Computed values

CuKS3Th (space group Cmcm)
functional: r²SCAN
hole mass (along a): 0.91 m_e
hole mass (along c): 3.3 m_e
hole mass (along b): 34 m_e

Ca3CrN4 (space group Pbca)
functional: r²SCAN
hole mass (along b): 4.0 m_e
hole mass (along c): 5.1 m_e
hole mass (along a): 9.1 m_e

C20H20N2O8 (space group P-1)
functional: r2SCAN+rVV10
hole mass (at 10° from [111]): 20 m_e

Cl5Cs2FU (space group Cm)
functional: r2SCAN+U
hole mass (along b): 22 m_e

CsCdCrCl6 (space group P312)
functional: r2SCAN+U+rVV10
hole mass (in the ab plane): 12 m_e

Mg2Sn3O8 (space group P63mc)
functional: r²SCAN
hole mass (in the ab plane): 11 m_e
hole mass (along c): 3.2 m_e

ClF2HPb (space group P2_1/m)
functional: r²SCAN
hole mass (along a): 1.1 m_e
hole mass (along b): 5.6 m_e
hole mass (normal to the ab plane): 19 m_e

CuF8H2Sn (space group P-1)
functional: r2SCAN+rVV10
hole mass (at 4° from c): 17 m_e

CMgN2 (space group R-3m)
functional: r²SCAN
hole mass (in the ab plane): 1.7 m_e
hole mass (along c): 1.4 m_e

Cl2F2Rb2Sn (space group I4/mmm)
functional: r2SCAN+rVV10
hole mass (in the ab plane): 0.34 m_e

La2AgIrO6 (space group R-3)
functional: r²SCAN
hole mass (in the ab plane): 10 m_e
hole mass (along c): 5.0 m_e

Rb3H3As2O8 (space group P1)
functional: r²SCAN
hole mass (at 9° from [1−10]): 8.0 m_e
hole mass (at 10° from [110]): 24 m_e

LiY2MnS5 (space group Cmc21)
functional: r²SCAN
hole mass (along c): 1.5 m_e
hole mass (along a): 2.0 m_e
hole mass (along b): 10 m_e

FeO4P (space group I-4)
functional: r2SCAN+U
hole mass (in the ab plane): 15 m_e

NiPtCl6 (space group P-31c)
functional: r2SCAN+U+rVV10
hole mass (in the ab plane): 6.1 m_e
hole mass (along c): 5.8 m_e

Cl3HoNTb (space group C2/m)
functional: r2SCAN+rVV10
hole mass (along b): 0.78 m_e

Cr2MgO7 (space group P2_1)
functional: r²SCAN
hole mass (at 7° from the normal to the bc plane): 7.2 m_e
hole mass (along b): 7.3 m_e
hole mass (at 7° from c): 26 m_e

C10H23NOZn (space group P-1)
functional: r2SCAN+rVV10
hole mass (at 6° from [01−1]): 3.8 m_e
hole mass (at 18° from [1−1−1]): 30 m_e

CuGeNd3S7 (space group P6_3)
functional: r²SCAN
hole mass (in the ab plane): 1.1 m_e
hole mass (along c): 5.2 m_e

CsRbBr2 (space group P4/mmm)
functional: r2SCAN+rVV10
hole mass (in the ab plane): 2.0 m_e
hole mass (along c): 3.0 m_e

BaK2O8Pb3 (space group R3m)
functional: r²SCAN
hole mass (in the ab plane): 6.8 m_e
hole mass (along c): 15 m_e

BaFSe2Y (space group P4/mmm)
functional: r2SCAN+rVV10
hole mass (in the ab plane): 0.37 m_e
hole mass (along c): 2.1 m_e

Cl6HgNpTl2 (space group R3)
functional: r2SCAN+rVV10
hole mass (in the ab plane): 11 m_e
hole mass (along c): 2.4 m_e

CaCuScSeTe2 (space group Cmcm)
functional: r²SCAN
hole mass (along a): 0.29 m_e
hole mass (along b): 0.66 m_e
hole mass (along c): 0.92 m_e